DFT results

Q: What does GGA-PBEsol give for CsRbNaYCl6 [No. 216] (-0.8% equibiaxial strain in (001))?
A: The calculated min. direct gap is 5.032 eV.

Task: estimate the HSE06 result for V2CrMn3 [No. 166].
Answer: DOS within ~0.2 eV of EF 0.633 states/eV per atom, c11 394.0 GPa, c12 238.5 GPa, c13 197.3 GPa, c33 466.6 GPa and c44 18.71 GPa